Computed values

r2SCAN, at 300 K with vibrations gives B₂₁O₂₄N₅ (#149) an equilibrium volume at 300 K (r2SCAN + phonons) of 25.86 Å^3/atom. r2SCAN+rVV10, at 300 K with vibrations gives NbRhGe (#216) an equilibrium volume at 300 K (r2SCAN + phonons) of 17.44 Å^3/atom. r2SCAN, at 300 K with vibrations predicts that PdPb (#194) has an equilibrium volume at 300 K (r2SCAN + phonons) of 22.32 Å^3/atom. r2SCAN, at 300 K with vibrations predicts that Lu₃Ga₂Al₃O₁₂ garnet has an equilibrium volume at 300 K (r2SCAN + phonons) of 10.98 Å^3/atom.